Calculations on Co<sub>3</sub>Si<sub>2</sub> (No. 12) with r2SCAN meta-GGA yield a volume of 11.3 Å3/atom.

Calculations on Ge<sub>4</sub>SeTe<sub>2</sub>S (No. 8) with DFT (PBEsol) yield a volume of 23.9 Å3/atom.

With HSE06 hybrid DFT, we obtain for In<sub>2</sub>Co(010) surface (No. 70) (9.4 Å thick film) a net magnetic moment μ of 0.50 Bohr magnetons per atom.

Calculations on iridium replacing cobalt (site 2 of 4) in Co<sub>4</sub>Si<sub>5</sub> (No. 11) (1-in-16 replacement) with r2SCAN meta-GGA yield a substitutional energy of -0.86 eV.

Calculations on Pt substituting for Au in Au2CuSn3 (Cmcm) (12.5% Pt) with r2SCAN+SOC yield an average DOS within approximately ±0.4 eV of the Fermi level of 0.352 states/eV per atom.

Calculations on a neutral scandium-on-yttrium antisite in Nb<sub>2</sub>ScYGe<sub>2</sub> (No. 99) (relative to the pure elements, supercell of 24 atoms) with PET-OMAD-S (machine-learned potential) yield a defect formation energy of 0.09 eV.

With PBEsol+DMFT, we obtain for Ni<sub>3</sub>PtFe<sub>3</sub>Mn (No. 44) a maximum long-time d-shell magnetic moment in the paramagnetic phase of 3.117 μ_B and a highest instantaneous on-site magnetic moment of the d electrons of 3.393 μ_B.

With HSE06 hybrid DFT, we obtain for Rh<sub>5</sub>FeMg<sub>4</sub> (No. 123) an average DOS within approximately ±0.4 eV of the Fermi level of 0.291 states/eV per atom, a near-E<sub>F</sub> spin polarization of 0.48 % and a max. atomic spin moment m<sub>s</sub> of 3.705 μ_B.